Within MACE-MPA-0 (machine-learned potential), the cesium magnesium iodide Cs2MgI4 (I4/mmm, #139) is found to have a formation energy of -1.5 eV per atom.
the titanium germanide Ti2Ge (P-62m, #189) was studied in AM05 (remark: doubtful: it includes the strain energy of another functional's geometry), where its formation energy equals -0.7 eV per atom.
MgZn2Al2 (I4/mmm) was studied in optB86b-vdW (remark: doubtful: it includes the strain energy of another functional's geometry), where its formation energy equals 0.0 eV per atom.
Within r2SCAN+rVV10, Ta3NbRu4 (P4/mmm) is found to have a formation energy of -0.3 eV per atom.
RhPd2Cu5 intermetallic (I4/mmm, #139) was studied in PET-MAD-S 1.6 (machine-learned potential), where its formation energy equals 0.0 eV per atom.
MgGa2 intermetallic (P63/mmc, #194) was studied in optB88-vdW (remark: doubtful: it includes the strain energy of another functional's geometry), where its formation energy equals -0.1 eV per atom. Experimentally, MgGa2 (phase not stated) has a formation enthalpy of -27.72 kJ/mol (derived from measured fusion and liquid mixing enthalpies, fusion and mixing calorimetry).
Within HSE06, Pd7InGe2 (I4/mmm) (remark: doubtful: it includes the strain energy of another functional's geometry) is found to have a formation energy of -0.7 eV per atom.
ordered Ga2Se1.5Te1.5 (Cm, #8) was studied in r2SCAN+rVV10 (remark: doubtful: it includes the strain energy of another functional's geometry), where its formation energy equals -0.5 eV per atom.
Within MACE-MPA-0 (machine-learned potential), FeCu8 intermetallic (I4/mmm, #139) (remark: not the ground state) is found to have a formation energy of 0.1 eV per atom.
Within revTPSS, Br3Cl3Cs2KMo (Fmm2, #42) (remark: doubtful: it includes the strain energy of another functional's geometry) is found to have a formation energy of -1.4 eV per atom.
Within vdW-DF3-opt2, HfPd4Au4 intermetallic (I4/mmm, #139) (remark: doubtful: it includes the strain energy of another functional's geometry) is found to have a formation energy of -0.5 eV per atom.
Within r2SCAN+D3(BJ), C2Ge3Si4Sn (Imm2, #44) is found to have a formation energy of 0.3 eV per atom.
Within PET-OMAD-S+D3(BJ) (machine-learned potential), GeH3In3Sn2Sr3 (R3, #146) is found to have a formation energy of -0.5 eV per atom.
Within r²SCAN, Pt5Ag4 intermetallic (I4/mmm, #139) is found to have a formation energy of 0.0 eV per atom.
Within GGA-PBEsol, Ni3AgSn2Bi (Cm) is found to have a formation energy of -0.1 eV per atom.
Ca2GeS4 (Fddd) was studied in GGA-PBEsol, where its formation energy equals -1.4 eV per atom.
Within GGA-PBEsol, BrCsF2 (P63/mmc, #194) is found to have a formation energy of -1.9 eV per atom.
MgCd2Y3Cu3 (Amm2) was studied in GGA-PBEsol, where its formation energy equals -0.3 eV per atom.
Within GGA-PBEsol, SnGe (P63/mmc) is found to have a formation energy of 0.0 eV per atom.
La3P2S4Y3 (Cm, #8) was studied in PET-MAD-S 1.6 (machine-learned potential), where its formation energy equals -2.2 eV per atom.
Within PET-MAD-S 1.6 (machine-learned potential), Pd2Bi intermetallic (Cmc21, #36) is found to have a formation energy of -0.2 eV per atom.
the lanthanum ruthenium boride LaRu2B2 (Fddd, #70) was studied in vdW-DF2 (remark: doubtful: it includes the strain energy of another functional's geometry), where its formation energy equals -0.5 eV per atom.
Within r²SCAN, Co2NiAg intermetallic (I4/mmm, #139) is found to have a formation energy of 0.3 eV per atom.
ZrPt4Pd (Cmcm) was studied in r2SCAN+SOC (remark: doubtful: it includes the strain energy of another functional's geometry), where its formation energy equals -0.7 eV per atom.
Within GGA-PBEsol, Ag2CuSSe3Ta (Cm, #8) is found to have a formation energy of -0.5 eV per atom.
Ta4ReMo2Ir (Pmmm) was studied in PET-OMAD-S (machine-learned potential), where its formation energy equals -0.4 eV per atom.
Within LDA, C40 chromium disilicide (P6222, #180) (remark: doubtful: it includes the strain energy of another functional's geometry) is found to have a formation energy of -0.4 eV per atom. Experimentally, CrSi2 (P6222) has a formation enthalpy of -19.14 kcal/mol (298 K).
Mg2Cd2Hg4TeSe7 (I4mm) was studied in mBEEF (remark: doubtful: it includes the strain energy of another functional's geometry), where its formation energy equals -0.4 eV per atom.
BaPt2Zn2 (I4/mmm) was studied in HSE06 (remark: doubtful: it includes the strain energy of another functional's geometry), where its formation energy equals -0.7 eV per atom.
Within r2SCAN+rVV10, La2CoAg (P21/m) is found to have a formation energy of -0.1 eV per atom.
Within rev-vdW-DF2, Lu3Sb3TeO12 (P1) is found to have a formation energy of -2.3 eV per atom.
Within r2SCAN+SOC, TiPt2Zn2 intermetallic (C2/m, #12) (remark: doubtful: it includes the strain energy of another functional's geometry) is found to have a formation energy of -0.7 eV per atom.